According to DFT-r2SCAN, an O atom (bonded to 2 In, 1 Ga and 1 Zn; 3.27 Å from the defect) at an O vacancy (charge +2; the missing O was bonded to 1 In, 1 Ga and 1 Zn; nearest metals Zn at 1.7 Å, In at 2.3 Å, Ga at 2.3 Å, Ga at 3.3 Å and Zn at 3.5 Å) in low-density amorphous structure of InGaZnO$_{4}$ at 4.75 grams per cubic centimetre (remark: such values missed their lab check; a learned potential made the glass; the sign means little, as η is near 1) has a C_Q (e²qQ/h) of ¹⁷O of 2.54 MHz and an asymmetry parameter of the nuclear quadrupole interaction of 0.94.